First-principles data

Q: What does r2SCAN on HSE06 geometries give for an interstitial Tc atom (Tc_i) in diamond cubic Si in No. 227 (charge 0, spin 1/2, about D2d symmetry, nucleus: Tc with 10 Si at 2.43 to 2.74 Å, part of the defect and with the most spin) (remark: not checked against measurements; sensitive to the k-mesh; rough, as it's sensitive to the k-mesh)?
A: The quadrupole coupling eQVzz/h of ⁹⁹Tc is -16.5 MHz.